Calculated properties

Cu replacing Zr in zirconia (Pca2₁, #29) (growth conditions most conducive to defect formation) was studied in r2SCAN with HSE06 band edges (remark: further charges may be stable), where its formation energy with Fermi level at valence band top (charge +3) equals 0.35 eV.
Within r2SCAN+U, Al1 Mn3 O8 Rb1 (Cm, #8) is found to have a Neel temperature of 49 K, a Curie Weiss temperature of 23 K and a fastest magnon speed of 2.2 km/s.
Co1 Ti1 Zn1 (Cmcm, #63) was studied in r2SCAN + SOC, where its magnetic anisotropy constant equals 0.15 MJ/m³ and its magnetic anisotropy energy equals 0.038 meV per magnetic atom.
a-SbSe (atomic ratio Sb:Se = 21:79) was studied in r2SCAN+rVV10, where its density equals 4.636 g/cm³, its mean coordination equals 2.239, its mean bond length equals 2.509 Å and its formation energy equals -0.046 eV/atom.
barium metaphosphate (P2₁2₁2₁, #19) was studied in DFT (r2SCAN), where its rms displacement along one axis at 298 K (Ba) equals 0.099 Å, its rms displacement along one axis at 298 K (P) equals 0.085 Å and its rms displacement along one axis at 298 K (O) equals 0.110 Å.
Li2CdSiO4 (Pmn21) was studied in DFT (r2SCAN), where its switching barrier upper bound equals 117 meV/atom, its polar well depth upper bound equals 117 meV/atom and its non-polar reference's energy above the crystal equals 117 meV/atom.
The Mössbauer signal from 197Au nuclei in Au1 Ga1 Y2 (P4/mmm, #123) was studied in DFT (r2SCAN), where its quadrupole splitting (Au) equals 0.21 mm/s, its field gradient Vzz (Au) equals 1.96 ×10²¹ V/m² and its field gradient's asymmetry (Au) equals 0.00.
Within DFT (r2SCAN), NZP-type TlZr₂(PO₄)₃ (for T = 300 K) is found to have a lattice thermal conductivity (c) of 1.6 W/(m K).
MnAl3 (Pnma) was studied in DFT (r2SCAN), where its field gradient Vzz (Mn) equals 1.46 ×10²¹ V/m², its field gradient's asymmetry (Mn) equals 0.50, its quadrupole coupling size (Mn) equals 11.7 MHz and its highest NQR line (Mn) equals 3.35 MHz.
Holes in K2ZnCr4O14·2H2O (P-1) was studied in HSE06 + SOC (remark: The holes are so heavy that they may hop rather than move in bands, which the calculation assumes), where its Seebeck coefficient at 900 K (doping 1e+18 per cm³) equals 832 μV/K, its Seebeck coefficient at 900 K (doping 1e+19 per cm³) equals 634 μV/K, its Seebeck coefficient at 900 K (doping 1e+20 per cm³) equals 436 μV/K and its Seebeck coefficient at 900 K (doping 1e+21 per cm³) equals 238 μV/K.
Within DFT (r2SCAN), the Mössbauer signal from 193Ir nuclei in Ge4 Ir2 Y3 (C2/m, #12) is found to have a quadrupole splitting (Ir) of 2.17 mm/s, a field gradient Vzz (Ir) of 13.4 ×10²¹ V/m² and a field gradient's asymmetry (Ir) of 0.55.
Within r2SCAN+rVV10 with HSE06 band edges, GeSb₂Te₄(0001) contacted by NbB(111) (remark: this method failed a lab check: a barrier's change between two metals on one substrate) is found to have an electron barrier of -0.09 eV and a hole barrier of 0.22 eV.
K2 Ni1 P2 (Cmcm, #63) was studied in GW (G0W0@r2SCAN), where its computed least direct gap equals 1.37 eV, its quasiparticle weight at valence top equals 0.63 and its quasiparticle weight at conduction bottom equals 0.72.
Within r2SCAN+rVV10, the Mössbauer signal from 193Ir nuclei in Bi1 I6 Ir1 (C2, #5) is found to have a quadrupole splitting (Ir) of -0.42 mm/s, a field gradient Vzz (Ir) of -2.38 ×10²¹ V/m² and a field gradient's asymmetry (Ir) of 0.96.
Within r2SCAN+rVV10 with HSE06 band edges, BiInO₃(100) contacted by tetragonal YSi₂(001) (remark: this method failed a lab check: a barrier's change between two metals on one substrate) is found to have an electron barrier of 1.28 eV.
Cu1 F1 Na1 O4 S1 (C2/c, #15) was studied in DFT (r2SCAN), where its rms displacement at 298 K (S, a) equals 0.098 Å, its rms displacement at 298 K (S, b) equals 0.082 Å, its rms displacement at 298 K (S, c) equals 0.090 Å, its rms displacement at 298 K (O, a) equals 0.120 Å, its rms displacement at 298 K (O, b) equals 0.107 Å and its rms displacement at 298 K (O, c) equals 0.124 Å.
O on F's site in SrMgSbF (P4/nmm) (in the growth that favours it most) was studied in r2SCAN with HSE06 band edges, where its formation energy with Fermi level in mid gap equals 1.26 eV.
Within r2SCAN and HSE06, Lu2FeS4 (Fd-3m) is found to have an ionic permittivity of 8.17 and a highest polar longitudinal frequency of 349 cm-1.
Within HSE06 + SOC, Se2 Te1 (P2₁, #4) is found to have a undoped Seebeck coefficient (second, 900 K) of -9 μV/K.
W on Ta's site in KNaSmTaO5 (P4/nmm) (in the growth that favours it most) was studied in r2SCAN with HSE06 band edges, where its formation energy with Fermi level in mid gap equals -0.62 eV.
Within hybrid DFT (HSE06), As on Se's site in Mg2P2Se6 (R-3) is found to have a transition level above valence band (+1/0) of 0.42 eV, a transition level below conduction band (+1/0) of 2.59 eV, a transition level above valence band (0/-1) of 1.21 eV and a transition level below conduction band (0/-1) of 1.79 eV.
Within revTPSS, aluminum antimonide is found to have a longitudinal speed of sound of 4.71 km/s, a transverse speed of sound of 2.65 km/s and a Debye temperature of 283 K. As measured, it has a longitudinal speed of sound of 4.91 km/s, a transverse speed of sound of 2.84 km/s and a Debye temperature of 292 K (zincblende, 300 K).
H2 Mn1 S2 (C2/m, #12) was studied in r2SCAN + SOC, where its magnetic anisotropy constant equals 0.081 MJ/m³ and its magnetic anisotropy energy equals 0.040 meV per magnetic atom.
Within DFT (r2SCAN), In2 Ir1 Mg1 O6 (R3, #146) is found to have a Curie Weiss temperature of 11 K.